compound & symmetry & method & formation energy [eV/atom] \\
\hline
CaPd12B4 & Im-3 & r²SCAN & -0.32 \\
BaCa2LaIr & P4/mmm & r²SCAN & -0.32 \\
KPuVO5 & C2/c & r2SCAN+U & -2.82 \\
ScMgAg & I4mm & r²SCAN & -0.15 \\
Sr2PtGa3 & P-6m2 & r²SCAN & -0.74 \\
C14H19NO4S & P21 & r2SCAN+rVV10 & -0.28 \\
CaScBO4 & P21/m & r²SCAN & -3.27 \\
Rb3Ca2MgCl9 & P-3m1 & r2SCAN+rVV10 & -2.52 \\